Computed values

* vapor-phase ligand metathesis of In(CH3)3 with BCl3 giving In(CH3)2Cl and BCl2CH3: transition-state theory with Eckart tunneling on r²SCAN-D4//ωB97X-D3(BJ) (remark: not checked against measurements) log10 of the rate constant in cm³ molecule⁻¹ s⁻¹ (100 °C, high-pressure limit) -17.5, log10 of the rate constant in cm³ molecule⁻¹ s⁻¹ (200 °C, high-pressure limit) -17.0, log10 of the rate constant in cm³ molecule⁻¹ s⁻¹ (300 °C, high-pressure limit) -16.6, log10 of the rate constant in cm³ molecule⁻¹ s⁻¹ (400 °C, high-pressure limit) -16.3